Calculated properties

MgZn12 (space group I4/mmm)
functional: r2SCAN meta-GGA
elastic constant (C11): 126 GPa
elastic constant (C12): 68.9 GPa
elastic constant (C13): 68.4 GPa
elastic constant (C33): 99.1 GPa
elastic constant (C44): 24.7 GPa
elastic constant (C66): 24.5 GPa